tetragonal HgCu$_{2}$SiSe$_{4}$ (#121), 300 K / r2SCAN meta-GGA / lattice thermal conductivity (a) 1.5 W/(m K) / lattice thermal conductivity (b) 1.5 W/(m K) / lattice thermal conductivity (c) 1.1 W/(m K)